First-principles data

Formula  Symmetry  Method  Mean atomic volume [A^3/atom]
Cs2Li4UO6  No. 164  DFT (PBEsol)  14
FePdP  P4/nmm  PET-OMat-S (machine-learned potential)  13